Simulation summary

cubic CsRbKBi (F-43m) / PET-MAD-S 1.6+D3(BJ) (machine-learned potential) (remark: without LO-TO splitting) / top optical phonon: 104 cm-1
hexagonal LuHAt<sub>2</sub> (P6<sub>3</sub>/mmc) / r²SCAN+D3(BJ) (remark: without LO-TO splitting) / top optical phonon: 873 cm-1
TiSnTaSe6 (P3m1) / rVV10 (remark: without LO-TO splitting) / top optical phonon: 268 cm-1
orthorhombic Ge<sub>5</sub>Si<sub>2</sub>C (Cmm2), at a pressure of 8 GPa / PET-OMat-S (machine-learned potential) (remark: without LO-TO splitting) / top optical phonon: 641 cm-1